First-principles data

## beta-potassium silyl
r²SCAN results
relative mass loss Δm/m0 for the first H2 release step: 2.87 %